{"compound": "Ti2NiAs", "space_group": "P21/m", "method": "r2SCAN+rVV10", "near-Fermi-level density of states (DOS, window half-width ≈ 0.2 eV) [states/eV per atom]": 0.721}
{"compound": "1T-niobium disulfide", "system": "Si substitutional on S, Si doping level: 12.5%", "method": "optB86b-vdW", "near-Fermi-level density of states (DOS, window half-width ≈ 0.4 eV) [states/eV per atom]": 0.540}
{"compound": "Ba2Mg4Sn3Sb", "space_group": "P-4m2, No. 115", "system": "Ge substitutional on Sb, on 1 of 4 sublattice sites", "method": "HSE12", "remark": "doubtful", "near-Fermi-level density of states (DOS, window half-width ≈ 0.4 eV) [states/eV per atom]": 0.199}
{"compound": "Sc2HfIr9", "space_group": "P4/mmm, No. 123", "system": "neutral B interstitial defect, 24-atom host supercell, chemical potentials taken from the elemental phases", "method": "PBEsol", "ΔEf [eV]": -1.54}
{"compound": "cubic calcium metasilicate perovskite", "space_group": "Pm-3m, No. 221", "system": "Pb substitutional on Ca, Pb doping level: 25%", "method": "HISS+SOC", "calculated largest Eg near the Fermi energy [eV]": 6.174, "calculated ε(lowest unoccupied) − ε(highest occupied) [eV]": 6.174}
{"compound": "Sc2In3GaN6", "space_group": "C2/m, No. 12", "system": "(100) surface plane, slab thickness = 9.6 Å", "method": "HSE06", "VBM depth below vacuum [eV]": 4.46}
{"compound": "La2Zn4Ga3Sn", "space_group": "P-4m2, No. 115", "system": "neutral Zn self-interstitial, supercell of 30 atoms", "method": "r2SCAN+SOC", "near-Fermi-level density of states (DOS, window half-width ≈ 0.4 eV) [states/eV per atom]": 0.242}
{"compound": "Sc3PTe", "space_group": "P21/m, No. 11", "method": "mBEEF", "near-Fermi-level density of states (DOS, window half-width ≈ 0.4 eV) [states/eV per atom]": 0.729}
{"compound": "Ca3MnN4", "space_group": "Pmn21, No. 31", "system": "Na substitutional on Ca (site 1 of 2), on 1 of 12 sublattice sites", "method": "r2SCAN+rVV10", "near-Fermi-level density of states (DOS, window half-width ≈ 0.4 eV) [states/eV per atom]": 0.263, "spin polarisation of the electronic states near the Fermi level [%]": 92.92, "net spin magnetic moment per cell [Bohr magnetons]": 3, "highest spin moment of any atom [Bohr magnetons]": 0.819}
{"compound": "zircon-type ZrSiO4", "system": "Au substitutional on Zr, on 1 of 6 sublattice sites", "method": "SCAN", "remark": "doubtful", "net spin magnetic moment per cell [Bohr magnetons]": 0.111, "highest spin moment of any atom [Bohr magnetons]": 0.060}
{"compound": "Ir2CoAl4", "space_group": "R-3m, No. 166", "system": "(0001) surface plane, slab thickness = 13.3 Å", "method": "optB86b-vdW", "near-Fermi-level density of states (DOS, window half-width ≈ 0.2 eV) [states/eV per atom]": 0.513}
{"compound": "ZrTiMo2C4", "space_group": "C2/m, No. 12", "method": "LDA", "remark": "doubtful: it includes the strain energy of another functional's geometry", "enthalpy of formation [eV atom⁻¹]": -0.47}
{"compound": "LaPdCuZn", "space_group": "R3m, No. 160", "method": "N12", "near-Fermi-level density of states (DOS, window half-width ≈ 0.4 eV) [states/eV per atom]": 0.682}
{"compound": "MgSnPAs", "space_group": "I212121, No. 24", "method": "HSE06", "calculated largest Eg near the Fermi energy [eV]": 1.754, "calculated ε(lowest unoccupied) − ε(highest occupied) [eV]": 1.754}
{"compound": "GeSeTe", "space_group": "Pmm2, No. 25", "method": "PBEsol+D3", "near-Fermi-level density of states (DOS, window half-width ≈ 0.2 eV) [states/eV per atom]": 0.321, "mean carrier speed at the Fermi energy [10⁵ m/s]": 5.134}
{"compound": "NbMn8Ru3", "space_group": "P3m1, No. 156", "system": "neutral vacant Mn site (site 1 of 4), 36-atom host supercell, chemical potentials taken from the elemental phases", "method": "r2SCAN", "remark": "doubtful: the reference from which the result counts may be unsound", "ΔEf [eV]": 2.06}